At the r²SCAN level, Ga at the Σ5 (210)[001] symmetric tilt grain boundary in fcc Al (substituting on the most compressed Al site, one solute atom per 0.89 nm²) (remark: this method missed its lab check) shows an energy of the segregated solute minus that of the solute on a substitutional site in bulk Al of -0.01 eV.